Calculations on Li₂O₆PTa [R3] with r²SCAN (remark: doubtful: it includes the strain energy of another functional's geometry) yield an enthalpy of formation of -2.53 eV atom⁻¹. Calculations on Mo₂W [P3̄m1] ((0001) biaxial strain, ε = +0.5%) with LDA+SOC yield a DOS within ~0.2 eV of EF of 0.582 states/eV per atom and an avg. Fermi velocity vF of 7.181 10⁵ m/s. Calculations on ordered Sc₀.₅In₀.₅N [P4/mmm] (+2% strain applied along the [001] axis) with GW (G0W0 from PBE) yield a calculated energy gap of 1.07 eV. Calculations on AlGa₂Li₃S₃Se₃ [Cm] with rVV10 yield a mean atomic volume of 18.3 A^3/atom.